Computed values

Crystal & Symmetry & Theory & Result \\
\hline
Bi1 Ca1 K1 O5 Sr1 & Imm2 & HSE06 & average distance between Ca and its 7 nearest neighbours 2.534 angstrom \\
Ca1 La3 Pt2 Si2 & Pm & PBEsol & average distance between Ca and its 7 nearest neighbours 3.153 angstrom; average distance between La and its 7 nearest neighbours 3.152 angstrom \\